First-principles data

Calculations on Sc6Ru5 (space group Immm) with BEEF-vdW yield a volume of 18 Å³/atom. Calculations on Hf substituting for Y in YZr11 (space group P6/mmm) (1 in 4) with DFT-PBEsol yield a substitution energy of 0.0 eV. With DFT-HSE06, we obtain for a B(C) center in RhBa3C3N3 (space group P6_3/m, no. 176) (1 in 12) a theoretical widest gap near the Fermi level of 0.495 eV, a theoretical gap between filled and empty levels of 0.056 eV, a net spin moment of the cell of 1 μB and a largest spin moment on one atom of 0.087 μB. Calculations on a Ga(Sn) center in SnIrNb6 (space group Pm-3, no. 200) (1 in 4) with LAK yield a density of states within about 0.4 eV of the Fermi level of 0.901 states/eV per atom. Calculations on a V(Li)^0 center in PdLiH (space group P4/mmm, no. 123) (48-atom cell, from the pure elements) with SevenNet-0 (machine-learned potential) yield a formation energy of 1.0 eV. With PBEsol+DMFT, we obtain for FeZr6Si2 (space group P31m, no. 157) a largest lasting moment of a d shell in the paramagnet of 0.284 μB and a largest instantaneous moment of a d shell of 1.783 μB. Calculations on Ga5CdIn2Se6S2 (space group Cm, no. 8) (far pair) with SCAN+rVV10 (remark: doubtful: it includes the strain energy of another functional's geometry) yield an interaction energy of the pair (negative for attraction) of 0.122 eV. With DFT-r2SCAN, we obtain for a (11-20) slab of CoCsF3 (space group P6_3/mmc, no. 194) (9.3 Å film) a magnetic moment of 0.6 μB/atom. Calculations on a (001) slab of BiUTe (space group P4/nmm, no. 129) (8.9 Å film) with DFT-PBEsol yield a mean distance to the nearest neighbour of 3.153 Å, a distance between the film's outermost nuclei of 6.678 Å and a shortest distance between two atoms of 3.075 Å. With PET-OMat-S (machine-learned potential), we obtain for a V(Sc)^0 center in ScSbO4 (space group I4_1md, no. 109) (24-atom cell, from the pure elements) a formation energy of 14.0 eV. With SevenNet-l3i5 (machine-learned potential), we obtain for a (11-20) slab of LuTeH (space group P-6m2, no. 187) (9.6 Å film) a surface energy of 0.7 J/m2. With DFT-HSE06, we obtain for a 2D form of ordered GeS0.5Te0.5 a theoretical band gap of 1.0 eV. With DFT-r2SCAN, we obtain for the (11-20) surface of CaLaPt4In2 (space group P-6m2) (9.2 Å film) a surface energy of 1.1 J/m2. With DFT-HSE06, we obtain for ordered ZnGa1.5In1.5 (space group C2/m, no. 12) a theoretical band gap of 0.0 eV. Calculations on a Si(C) center in TaTiC2 (space group I4_1/amd, no. 141) (1 in 16) with DFT-HSE06 (remark: doubtful: it includes the strain energy of another functional's geometry) yield a substitution energy of 4.0 eV. Calculations on LuYS2Te (space group C2, no. 5) with DFT-HSE06 (remark: doubtful: it includes the strain energy of another functional's geometry) yield an energy of mixing from Lu2S2Te and Y2S2Te in the Immm structure of 1.129 meV/atom.